DFT results

Within rev-vdW-DF2, the reaction CHNH* → HCN* + H* on Si-terminated ZrSi2(021) (axes c < a < b) (remark: this method missed its lab check) is found to have a reaction barrier measured from the adsorbed reactant of 1.16 eV.

Within r2SCAN+rVV10//rev-vdW-DF2, the conversion of Ir(acac)3 adsorbed on Ir(111) to surface-bound Ir(CH3C(O)CC(CH3)O)(acac)2 plus one hydrogen adatom (acac: acetylacetonate) (remark: this method puts whole depositions too far uphill) is found to have a reaction energy for separately adsorbed reactants and products of -1.14 eV.

Within PBEsol at r2SCAN's lattice, the boron–indium complex (B_Si–In_Si) in diamond cubic Si (Fd-3m, no. 227) (charge -1, C3v symmetry) is found to have an average B–Si bond length (3 bonds of the defect B, 64-site supercell, single k-point) of 2.032 Å.

Within PBE0-D3(BJ)/SMD//B3LYP-D4, the aqueous cleavage of the Si-O bond of Si(OH)3-OSO2OH (a cluster model of SiO2 in sulfuric acid) by H3PO4 (3 further explicit waters, etchant at 1 mol/L, associative path) (remark: this method missed its lab check) is found to have a Gibbs free energy of association of the separated reactants into the reactant complex at 25 °C of -37.7 kJ mol⁻¹, a Gibbs free energy change at 25 °C from the separated reactants to transition state 1 (Si-O bond-forming step) of 5.3 kJ mol⁻¹, a Gibbs free energy of the intermediate (adduct) relative to the separated reactants at 25 °C of -2.2 kJ mol⁻¹ and a free energy of the product complex with respect to the isolated reactants at 25 °C of -42.5 kJ mol⁻¹.

Within LAK on r2SCAN geometries, an O atom (bonded to 2 In, 1 Ga and 1 Zn; 3.51 Å from the defect) at an O vacancy (charge 0; the missing O was bonded to 2 In and 1 Ga; nearest metals Ga at 1.9 Å, In at 1.9 Å, In at 2.4 Å, Zn at 3.3 Å and Zn at 3.4 Å) in low-density amorphous InGaZnO4 (4.75 g/cm³) (remark: such values missed their lab check; a learned potential made the glass; the structure isn't a minimum in HSE06; the sign means little, as η is near 1) is found to have a ¹⁷O quadrupolar coupling constant C_Q of -3.18 MHz.

Within transition-state theory on optB88-vdW//r2SCAN+rVV10, bis(cyclopentadienyl)dimethylhafnium adsorbed on a full inhibitor layer of acetylacetone (enol) (bound by Hacac + NH2* → C5H7O2* + NH3; 3.4 per nm²), less one molecule per cell, on amorphous Si3N4 with surface densities of 4.3 NH2 and 4.3 NH per nm² (1.16 nm² cell, gas at 10 Pa) (remark: not checked against measurements; one patch of a glass that a learned potential made; the slab has a lower form; with estimated vibrations) is found to have a base-10 logarithm of the equilibrium fractional coverage of the intact adsorbate at 250 °C, without reactions of -4.9.

the aqueous oxidation of the Ge-Si bond of Ge(SiH3)2(OH)-SiH3 (a cluster model of SiGe) by peracetic acid (3 further explicit waters, etchant at 1 mol/L, multistep oxidation) was studied in r2SCAN-D4/SMD//B3LYP-D4 (remark: this method missed its lab check; the change with temperature is unreliable; the vibrations don't confirm a saddle; ωB97M-V's barriers for Ge and SiGe are far above those from measured etch rates), where its log10 of the pseudo-first-order Eyring rate constant per bond in s⁻¹ at 80 °C and 1 mol/L etchant equals 1.3.

Within PBE0-D3(BJ) on r2SCAN+rVV10 geometries, the reaction P=O + HF → P(F)-OH of one molecule with one P=O bond in borophosphosilicate glass (Si28B6P4O75, B:P:Si = 3:2:14) (at one 1.45 Å bond picked as typical, with the attacked P bonded to O at 1.45, O at 1.57, O at 1.57 and O at 1.58 Å, and the double bond's O to P at 1.45 Å, the 2nd of 2 such) (remark: barely checked against measurements; the glass is a bond-switching model; probably about 0.2 eV too low, to judge by coupled cluster on molecules) is found to have a transition state energy ETS (referenced to the free gas and pristine glass) of 0.47 eV and a barrier to reaction from the molecule's energetically most favourable state beside the bond of 1.25 eV.

An unsupported Ø 0.93 nm nanowire with [110] axial orientation, made of CoAl (Pm-3m, no. 221) (24 atoms per repeat, as Al12Co12) was studied in RPBE on rescaled PBEsol geometries, where its DOS at EF equals 0.764 states/(eV atom).

the dissociation of adsorbed CF3C(O)2CHC(O)O into adsorbed CF3C(O)2CHCO and O on Cu(111) was studied in optB88-vdW//rev-vdW-DF2 (remark: not checked against measurements), where its reaction energy for separately adsorbed reactants and products equals 0.31 eV.

The vacancy–hydrogen complex (V_Ge–H_i) in tetragonal GeO2 (charge -2, spin 1/2, about Cs symmetry, nucleus: O with 2 Ge at 1.91 to 1.92 Å, with the most spin) was studied in DFT-HSE06, where its PAW-sphere p spin population of the atom equals 0.715 electrons.

Within rev-vdW-DF2, Cu (single atom) / free-standing pristine 1L 1H-NbS2 (where it lands) (remark: the same calculation in r2SCAN+rVV10 missed its lab check) is found to have a distance from the sheet's mid-plane of 2.66 Å.

Within scalar-relativistic MP2, an isolated neutral Sc–Ag atom pair (lowest electronic state found, classical scattering by the repulsive part of the potential, by centre-of-mass energy) (remark: not checked against measurements) is found to have a cross section for momentum transfer at an energy of 100 eV of 4.03 Å², a cross section for momentum transfer at an energy of 300 eV of 2.49 Å², a cross section for momentum transfer at an energy of 1000 eV of 1.37 Å² and a cross section for momentum transfer at an energy of 3000 eV of 0.698 Å².

the aqueous cleavage of the Ge-Ge bond of Ge(GeH3)(OH)2-GeH3 (a cluster model of germanium) by water (3 further explicit waters, in pure water, associative path) was studied in ωB97M-V/SMD//B3LYP-D4 (remark: this method missed its lab check), where its Gibbs free energy of association of the separated reactants into the reactant complex at 25 °C equals 8.9 kJ mol⁻¹, its G_rel of the 1st intermediate (adduct, T = 25 °C, referenced to separated reactants) equals 106.9 kJ mol⁻¹, its ΔG‡ of TS2 (Ge–Ge scission, 25 °C) measured from the separated reactants equals 135.7 kJ mol⁻¹, its free energy of intermediate 2, with the bond cleaved and a new group on the centre, relative to the isolated reactants at 25 °C equals 129.9 kJ mol⁻¹ and its free energy of the product complex with respect to the isolated reactants at 25 °C equals 3.4 kJ mol⁻¹.

tetragonal (P42/nmc) Hf0.5Zr0.5O2 with Gd on 6.25% of the cation sites and compensating vacancies on 1.56% of the O sites (clamped to the polar phase's (001) plane at +1% biaxial strain, in its own lowest orientation, one quasi-random Hf15Zr15Gd2O63 cell) was studied in r2SCAN+rVV10 (remark: not checked against measurements; the tetragonal cell is distorted, and is tetragonal only on average), where its orientationally averaged ε∞ equals 4.80.

Sn solute atom at the Σ9 (114) symmetric tilt grain boundary about the [1-10] axis in body-centred cubic Mo (one solute atom per 0.84 nm²) was studied in DFT-r2SCAN (remark: this method missed its lab check), where its E_seg,min (from a bulk Mo substitutional site, negative if bound) equals -1.23 eV.

the electron-induced dipolar dissociation of gaseous GaF2 into F⁻ and GaF⁺ was studied in r2SCAN-D4//ωB97X-D3(BJ) (remark: not checked against measurements), where its thermodynamic threshold (T = 0 K) equals 10.29 eV.

Within rev-vdW-DF2 on r2SCAN+rVV10 geometries, one He atom in amorphous SiO2 (at one cell's lowest site, centred 3.07 Å from the nearest atom of the undisturbed glass, closest contact He to O 3.07 Å) (remark: not checked against measurements; a learned potential made the glass) is found to have a solution energy E_sol (gas-phase reference, negative = bound) of -0.05 eV.

Within DFT-r2SCAN, Gd-substituted polar orthorhombic HfO2 with Gd on 6.25% of cation sites and 1.56% of the O sites vacant to compensate it ((001) film at +2% biaxial strain, one quasi-random Hf30Gd2O63 cell, single domain, axis 1 the long one and 3 along the polarization as counted from fluorite) (remark: not checked against measurements) is found to have an elastic constant C44 of 83 GPa, an elastic constant C55 of 51 GPa and an elastic constant C66 of 94 GPa.

An yttrium atom occupying a scandium lattice site (Y_Sc) in ordered Sc0.125Al0.875N (Cm, no. 8) (an ordered alloy, with the pure elements as reservoirs) was studied in rev-vdW-DF2 with HSE06 band edges (remark: not checked against measurements), where its defect formation enthalpy with the Fermi energy at midgap equals 1.47 eV and its most stable charge state with the Fermi level at midgap equals 0.00 e.

Within transition-state theory on PBE0-D3(BJ), the gas-phase reaction SiH2(NEt2)2 → SiH(NEt2) + HNEt2 (remark: not checked against measurements) is found to have a lg(k∞/s⁻¹) at T = 200 °C of -16.8, a lg(k∞/s⁻¹) at T = 300 °C of -11.6 and a lg(k∞/s⁻¹) at T = 400 °C of -7.9.

Within DFT-r2SCAN, AlB2-type ScB2 (P6/mmm, no. 191) (remark: not checked against measurements) is found to have a ballistic conductance per unit area across the (0001) plane of 0.642 ×10¹⁵ S/m², a ballistic conductance per unit area across the (10-10) plane of 0.732 ×10¹⁵ S/m², a ballistic conductance per unit area across the (11-20) plane of 0.728 ×10¹⁵ S/m², a ballistic conductance per unit area across the (10-11) plane of 0.708 ×10¹⁵ S/m² and a mean ballistic G/A, averaged over all planes of 0.708 ×10¹⁵ S/m².

gaseous HfFCl (name: chlorofluorohafnium) was studied in ωB97M-V//ωB97X-D3(BJ), where its singlet–triplet electronic energy gap (ET − ES) equals 0.60 eV.

Within DFT-PBEsol, a single Mo adatom on two layers of pseudomorphic Rh on Ru(0001) (remark: the added element's arrangement is assumed) is found to have a shortest distance to an Rh atom at the most stable adsorption site of 2.28 Å, a vertical adatom height in the most favourable adsorption site, referenced to the clean surface's outermost atom of 1.58 Å, a q_Bader at the most stable adsorption site of 0.73 e, an abs(μ_spin) on the adatom (Hirshfeld, lowest site) of 0.00 μ_B and an energy cost of moving from the fcc to the hcp hollow of -0.264 eV.